Computed values

According to TASK, Sc substituting for Gd (site 1 of 3) in monoclinic Gd2O3 [C2/m] (16.7% Sc) has a total magnetic moment per cell of 35 Bohr magnetons and a largest atomic spin magnetic moment of 6.744 Bohr magnetons.
At the PBEsol level, a Ni-on-Rh substitution in SnRhZrLi [F-43m] (site fraction 1/8) (remark: doubtful: the moment doesn't fit the electron count, so bands are partly filled on this k-mesh) shows a total magnetic moment per cell of 0.716 Bohr magnetons and a largest atomic spin magnetic moment of 0.093 Bohr magnetons.
According to LDA, a Fe-on-Pt substitution in PtK3H5 [P4/mbm] (site fraction 1/4) has a total magnetic moment per cell of 2 Bohr magnetons and a largest atomic spin magnetic moment of 1.966 Bohr magnetons.
According to r2SCAN, Pt substituting for Si in Ba3SiO5 [I4/mcm] (1 in 4) has a total magnetic moment per cell of 2 Bohr magnetons and a largest atomic spin magnetic moment of 0.668 Bohr magnetons.
At the r²SCAN+D3(BJ) level, a Ge-on-Bi substitution in HBiSe2O6 [Cmc2_1] (site fraction 1/4) (remark: doubtful) shows a total magnetic moment per cell of 1 Bohr magnetons.
According to r2SCAN, a neutral P monovacancy in ordered AlP0.25As0.25Sb0.5 [P3m1] (supercell of 32 atoms) (remark: doubtful: the moment doesn't fit the electron count, so bands are partly filled on this k-mesh) has a total magnetic moment per cell of 0.778 Bohr magnetons and a largest atomic spin magnetic moment of 0.081 Bohr magnetons.
According to r2SCAN, a Re-on-vanadium substitution in CaV2O6 (calcium metavanadate) [C2/m] (25% Re doping) has a total magnetic moment per cell of 2 Bohr magnetons.
According to EV93, a neutral Cu interstitial in BaTiP2S8 [P-3] (36-atom cell) has a total magnetic moment per cell of 1.003 Bohr magnetons and a largest atomic spin magnetic moment of 0.295 Bohr magnetons.
At the r²SCAN+rVV10 level, a neutral native Au interstitial in AuMnO3 [P2_1/m] (supercell of 30 atoms) (remark: not the ground state) shows a total magnetic moment per cell of 25 Bohr magnetons and a largest atomic spin magnetic moment of 3.991 Bohr magnetons.
At the HSE06 level, a neutral Mg antisite on the Sc site in MnSc3Mg2S8 [R-3m] (supercell of 28 atoms) shows a total magnetic moment per cell of 7 Bohr magnetons and a largest atomic spin magnetic moment of 3.916 Bohr magnetons.
At the optB86b-vdW level, a neutral In vacancy in HInO2 [P213] (64-atom cell) shows a total magnetic moment per cell of 3.001 Bohr magnetons and a largest atomic spin magnetic moment of 0.569 Bohr magnetons.
According to LDA, a neutral Ga antisite on the As site (next to 4 Al) in Al3Ga3PAs5 [Pmm2] (supercell of 24 atoms) (remark: doubtful) has a total magnetic moment per cell of 0.319 Bohr magnetons and a largest atomic spin magnetic moment of 0.040 Bohr magnetons.
According to rVV10, a Mo-on-P substitution in PH4I [P4/nmm] (site fraction 1/8) has a total magnetic moment per cell of 1 Bohr magnetons.
According to r2SCAN, a Ru-on-Co substitution in AlNiCoFe [F-43m] (site fraction 1/8) (remark: doubtful) has a total magnetic moment per cell of 42.34 Bohr magnetons.
At the HSE06 level, V substituting for Zr in ZrTe [P-6m2] (1 in 18) shows a total magnetic moment per cell of 1.951 Bohr magnetons and a largest atomic spin magnetic moment of 2.591 Bohr magnetons.
At the LDA level, a neutral As monovacancy in Al3AsSb2 [I-4m2] (supercell of 54 atoms) (remark: doubtful) shows a total magnetic moment per cell of 0.499 Bohr magnetons and a largest atomic spin magnetic moment of 0.084 Bohr magnetons.
According to r²SCAN+D3(BJ)-ATM, a neutral P monovacancy in a sheet of ZnPS3 (supercell of 30 atoms) has a total magnetic moment per cell of 1 Bohr magnetons and a largest atomic spin magnetic moment of 0.184 Bohr magnetons.
According to rVV10, a Bi-on-Te substitution (site 2 of 4) in Mo2TiSe2Te4 [P3m1] (site fraction 1/16) (remark: doubtful: the moment doesn't fit the electron count, so bands are partly filled on this k-mesh) has a total magnetic moment per cell of 0.875 Bohr magnetons and a largest atomic spin magnetic moment of 0.103 Bohr magnetons.
At the LDA level, a Sc-on-Zr substitution in a sheet of ordered Zr0.5Ti0.5SeTe (site fraction 1/12) (remark: doubtful: the run may have ended in a false, metastable or unconverged electronic or spin state) shows a total magnetic moment per cell of 0.068 Bohr magnetons and a largest atomic spin magnetic moment of 0.004 Bohr magnetons.
At the r²SCAN+D3(BJ)-ATM level, a Mg-on-Sc substitution in ScNaP2S6 [Fdd2] (site fraction 1/4) shows a total magnetic moment per cell of 1 Bohr magnetons and a largest atomic spin magnetic moment of 0.121 Bohr magnetons.
At the r2SCAN level, a neutral H interstitial defect in FeMgPO5 [P1] (supercell of 32 atoms) (remark: doubtful) shows a total magnetic moment per cell of 0.250 Bohr magnetons and a largest atomic spin magnetic moment of 3.848 Bohr magnetons.
At the r²SCAN+D3(BJ) level, a P-on-S substitution (next to 3 Bi) in Bi3SbS3Te3 [Cm] (site fraction 1/9) (remark: doubtful: the moment doesn't fit the electron count, so bands are partly filled on this k-mesh) shows a total magnetic moment per cell of 0.555 Bohr magnetons and a largest atomic spin magnetic moment of 0.074 Bohr magnetons.
At the GAM level, a Nb-on-Si substitution in chalcopyrite magnesium silicon phosphide (site fraction 1/10) shows a total magnetic moment per cell of 0.995 Bohr magnetons and a largest atomic spin magnetic moment of 0.662 Bohr magnetons.
According to TASK, Cl substituting for Se (site 4 of 4) in Se2F [P1] (12.5% Cl) (remark: doubtful) has a total magnetic moment per cell of 0.500 Bohr magnetons and a largest atomic spin magnetic moment of 0.161 Bohr magnetons.
According to r²SCAN0, a Se-on-Pb substitution in galena (lead(II) sulfide) (site fraction 1/16) has a total magnetic moment per cell of 2 Bohr magnetons and a largest atomic spin magnetic moment of 0.722 Bohr magnetons.
According to LAK, a Ba-on-Y substitution (site 2 of 2) in YInO3 (yttrium indium oxide) [P6_3cm] (site fraction 1/6) has a total magnetic moment per cell of 1 Bohr magnetons and a largest atomic spin magnetic moment of 0.096 Bohr magnetons.
According to PBEsol, a neutral I monovacancy in Rb3OI [P6_3/mmc] (supercell of 30 atoms) (remark: doubtful: the moment doesn't fit the electron count, so bands are partly filled on this k-mesh) has a total magnetic moment per cell of 0.750 Bohr magnetons and a largest atomic spin magnetic moment of 0.004 Bohr magnetons.
According to r2SCAN, a neutral Mg monovacancy in MgIn2Se4 (magnesium indium selenide) [P-42m] (supercell of 28 atoms) has a total magnetic moment per cell of 2 Bohr magnetons and a largest atomic spin magnetic moment of 0.353 Bohr magnetons.
At the HSE06 level, a Ga-on-Pb substitution in Pb2RuMgO6 [C2/m] (site fraction 1/6) shows a total magnetic moment per cell of 7 Bohr magnetons and a largest atomic spin magnetic moment of 1.666 Bohr magnetons.
According to r2SCAN, a neutral Ir antisite on the Co site in Co3Ir3W2 [P-6m2] (supercell of 24 atoms) (remark: doubtful) has a total magnetic moment per cell of 9.688 Bohr magnetons.
At the r2SCAN level, a Se-on-As substitution in Sr3As2 (strontium arsenide) [C2/m] (site fraction 1/14) (remark: doubtful) shows a total magnetic moment per cell of 0.242 Bohr magnetons and a largest atomic spin magnetic moment of 0.006 Bohr magnetons.
At the PBEsol+SOC level, a Pt-on-Sc substitution in 2H-CuScO2 (site fraction 1/8) shows a total magnetic moment per cell of 0.980 Bohr magnetons, a largest atomic spin magnetic moment of 0.516 Bohr magnetons and a largest absolute orbital contribution to an atom's magnetic moment of 0.248 Bohr magnetons.